Calculated properties

r²SCAN on PBEsol geometries run on Al3Ti [I4/mmm], randomly placed Ti vacancies, D022 structure, 3.1 per 100 lattice sites, or 12% of the Ti sites finished: density of states at the Fermi level = 0.40 states/(eV atom)